## dried amorphous SiO2, with strained, exposed Si and 1.4 free OH per nm², reaction Mo(PhEt)2 → Mo(PhEt)* + PhEt (with further changes of bonds; Mo(PhEt)2 = bis(ethylbenzene)molybdenum), 1.45 nm² cell, gas at 10 Pa
transition-state theory on optB88-vdW//r2SCAN+rVV10 results
remark: r2SCAN+rVV10 missed its lab check on sticking probabilities; a lower path may exist; a spin crossing wasn't calculated; one patch of a glass that a learned potential made; other bonds change too; the path was followed in a higher electronic state; the saddle may be that of another motion; the slab has a lower form
log10(net TOF / s⁻¹) at 150 °C, without competing reactions: 0.7
log10(net TOF / s⁻¹) at 250 °C, without competing reactions: 0.4
log10(net TOF / s⁻¹) at 350 °C, without competing reactions: 0.2
log10(net TOF / s⁻¹) at 450 °C, without competing reactions: 0.0

## TiN (100), bare, reaction C2H5S2* → C2H4S + S* + H* at a full inhibitor layer of 1,2-ethanedithiol (bound by ethanedithiol → C2H5S2* + ½ H2; 3.4 per nm²), in-plane cell area 1.78 nm²
transition-state theory on optB88-vdW//r2SCAN+rVV10 results
remark: r2SCAN+rVV10 missed its lab check on layers' densities and losses; with estimated vibrations
log10 of the first-order rate constant of the forward reaction in s⁻¹ at 250 °C: -6.9

## amorphous HfO2 with 6.7 OH per nm², reaction O-H* + Y(MeCp)3 → O-Y(MeCp)2* + MeCpH (Y(MeCp)3 = tris(methylcyclopentadienyl)yttrium) at a full inhibitor layer of aniline (bound by aniline + OH* → C6H6N* + H2O; 4.2 per nm²), less one molecule per cell,, 1.19 nm² cell, gas at 10 Pa
transition-state theory on optB88-vdW//r2SCAN+rVV10 results
remark: not checked against measurements; a surface atom is drawn up, over an unknown barrier; an unconfirmed saddle; one patch of a glass that a learned potential made; with estimated vibrations
common logarithm of the forward reaction rate coefficient (per second, from the adsorbed state) at 250 °C: -9.2

## clean W(110), reaction MoO2(acac)2 → MoO(acac)2* + O* (MoO2(acac)2 = bis(acetylacetonato)dioxomolybdenum) at a full inhibitor layer of aniline (bound by aniline → C6H6N* + ½ H2; 2.7 per nm²), supercell area 1.48 nm², p_gas = 10 Pa
transition-state theory on r2SCAN+rVV10 results
remark: not checked against measurements; a higher saddle may lie on the way; from a constrained structure, not a true saddle; the product can fall back, so it assumes a further step that takes 1 s; with estimated vibrations
log10(net TOF / s⁻¹) at 150 °C, without competing reactions: 0.7
log10(net TOF / s⁻¹) at 250 °C, without competing reactions: 0.5
log10(net TOF / s⁻¹) at 350 °C, without competing reactions: 0.3